Simulation summary

Crystal; System; Functional; Remark; Switching barrier Eb [meV per formula unit]; ΔE(reversed − initial), same dopant site occupancy [meV per formula unit]; Switched charge density along c divided by two (Ps) [μC/cm²]
polar orthorhombic (Pca21) Hf0.5Zr0.5O2 with uncompensated vacancies on 1.56% of the O sites; (111) film at +2% biaxial strain, one quasi-random Hf16Zr16O63 cell, uniform polarization reversal with oxygen crossing the cation planes, through Pbcm; DFT-r2SCAN; not checked against measurements; 170.3; -3.4; 71.8